DFT results

With hybrid DFT (HSE06), we obtain for a v_Hf-v_O pair in monoclinic HfO₂ (charge -3, spin 1/2, on the O site with 3 Hf at a mean 2.08 Å, about C1 symmetry, nucleus: O with 4 Hf at 2.12 to 2.26 Å, 4.88 Å from the atom with the most spin) an isotropic ¹⁷O hyperfine coupling a of -7.84 MHz, an axial ¹⁷O hyperfine coupling b (A∥ = a + 2b) of -1.13 MHz, a net spin on the atom (in its Voronoi cell) of 0.009 electrons, a net s spin on the atom (in its PAW sphere) of 0.001 electrons and a net p spin on the atom (in its PAW sphere) of 0.004 electrons.